gas-phase negative ion formation via e⁻ + PH2F → PH2 + F⁻ by r2SCAN-D4//ωB97X-D3(BJ) (remark: not checked against measurements) -> Eth (thermochemical, 0 K) 1.32 eV
the gas-phase dissociative electron attachment e⁻ + MnMe(CO)4 → MnMe(CO)3⁻ + CO by PBE0-D3(BJ)//ωB97X-D3(BJ) (remark: not checked against measurements; the double hybrid and the other functionals disagree) -> Eth (thermochemical, 0 K) -0.33 eV